First-principles data

## tetragonal AlInN2 in I-42d
HSE06@PBE results
calculated E_gap: 2.51 eV
expt.: Al0.5In0.5N (alloy, wurtzite, P63mc): optical gap 2.56 eV (film, sputtered on sapphire, degenerate n-type 10^20-10^21 cm-3, Burstein-Moss shifted)

## tetragonal As3Cd2K5 in I4/mmm
PET-OMat-S (machine-learned potential) results
bulk modulus: 21 GPa

## tetragonal Ca2OS in P4/mmm
r²SCAN results
hole eff. mass (directional harmonic avg.): 0.798 mₑ

## tetragonal MoO5W in I4mm
PET-OMAD-S (machine-learned potential) results
average volume per atom: 17.5 Å³/atom

## HgZn3S2Te2 in P3m1, -1.5% biaxial strain in the (0001) plane
PBEsol results
strain component in the direction normal to (0001): 0.966 %

## orthorhombic BC2N in Pmm2
PBE results
average volume per atom: 5.9 Å³/atom

## L12 MnPd3 in Pm-3m
PBEsol results
bulk modulus: 184 GPa

## monoclinic AlIn3N4 in Cm, (010) biaxial strain, ε = -0.75%
r²SCAN results
cell parameter a: 12.51 Å
unit-cell parameter b: 3.446 Å
unit-cell parameter c: 5.911 Å
crystal density: 6.301 g cm⁻³
mean nearest-neighbor separation: 2.015 Å
shortest N–X distance (X in the first shell): 1.900 Å